Simulation summary

compound, symmetry, functional, remark, total energy per atom referenced to the zinc-blende (B3) structure [meV atom⁻¹]
SiC, P3m1, TPSS, doubtful: it includes the strain energy of another functional's geometry, 0.40